Computed values

Calculations on Sn3GeS2Se6 in P3m1, trigonal ((0001)-plane biaxial strain: +1.6%, cell clamped out of plane) with r2SCANh yield a calculated smallest direct gap of 1.178 eV.
Calculations on KTlCu4Nb2S8 in Pm, monoclinic ((100) plane strained biaxially by -2%) with DD-RSH-CAM+SOC yield a calculated smallest direct gap of 2.942 eV.
Calculations on RbHg4P2Bi in R-3m, rhombohedral with PET-MAD-S 1.6 (machine-learned potential) yield a volume of 28.9 Å³/atom.
With PBEsol, we obtain for AlNbO4 in P2/c, monoclinic ((100) plane strained biaxially by +2%) a calculated smallest direct gap of 3.275 eV.